Computed values

PET-MAD-S 1.6 (machine-learned potential) predicts that Hf-site vanadium in trigonal HfZrTiN3 (space group P3m1) (1 out of 4) has a ΔE_sub of 1.65 eV.
DFT-PBEsol predicts that Bi substituting for Ge in Si3C2Ge (space group P3m1) (1 in 4) (remark: doubtful) has a ΔE_sub of 2.17 eV.